We ran collision-limit rate theory on r²SCAN-D4//ωB97X-D3(BJ) on the vapor-phase abstraction reaction of SiH₄ with bromine atoms producing SiH₃ and HBr (remark: no saddle was found, and the real rate may be far lower) and found that its upper limit to log₁₀ k at 100 °C (high-pressure limit, k in cm³ molecule⁻¹ s⁻¹) is -9.3, its upper limit to log₁₀ k at 200 °C (high-pressure limit, k in cm³ molecule⁻¹ s⁻¹) is -9.3, its upper limit to log₁₀ k at 300 °C (high-pressure limit, k in cm³ molecule⁻¹ s⁻¹) is -9.3 and its upper limit to log₁₀ k at 400 °C (high-pressure limit, k in cm³ molecule⁻¹ s⁻¹) is -9.2.
When an O atom (bonded to 1 In, 2 Ga and 1 Zn; 3.42 Å from the defect) at an O vacancy holding two H (charge 0; as two H on metals; the missing O was bonded to 2 In and 1 Ga; nearest metals In at 1.8 Å, Ga at 2.1 Å, In at 2.4 Å, Ga at 3.1 Å and Zn at 3.4 Å) in a-InGaZnO (In:Ga:Zn = 3:1:2) is calculated with r²SCAN (remark: such values missed their lab check; a learned potential made the glass; includes a lasting rearrangement of the glass), the ¹⁷O C_Q is 3.42 MHz and the quadrupole asymmetry parameter η is 0.69.
We ran HSE on interstitial Ca in 3C-SiC [F-43m] (in the lowest form on its migration path) (remark: a rival form or path lies close; not checked against measurements) and found that its minimum eigenvalue of the elastic dipole tensor P(q = +2), electron chemical potential at the VBM (positive for a defect that expands the host) is 20.1 eV, its median eigenvalue of P_ij for q = +2 and E_F = E_v (positive = lattice expansion) is 31.1 eV and its largest eigenvalue of the defect force-dipole tensor at charge +2, with the Fermi level at the valence band edge (positive when the defect expands the lattice) is 38.7 eV.
We ran PBEsol ΔSCF on r²SCAN+rVV10 geometries on a C atom (in CH3O; bonded to 3 H and O) of reacted MeOH (split into CH3O (on Ta) and H (on Ta)) on adsorbate-free Ta (110) facet (coverage 0.81 × 10¹⁴ cm⁻²) (remark: not checked against measurements; other products may be lower) and found that its core-level C 1s binding-energy shift (relative to C bonded to 3 H and O in gaseous MeOH, after adding the adsorbate-free surface's work function) is -1.38 eV.